Computed values

Formula  Case  Theory  Remark  Mean Ti–X distance (X = bonded atom) [angstrom]  Effective coordination number (ECoN) of Ti  Mean Sb–X distance (X = bonded atom) [angstrom]  Effective coordination number (ECoN) of Sb
anatase TiO2 with 4 Sb for Ti and 1 Ti vacancy in 16 formula units  lowest arrangement found, stress-free, space group P1  r2SCAN+rVV10  not checked against measurements  1.940  5.7  1.971  5.9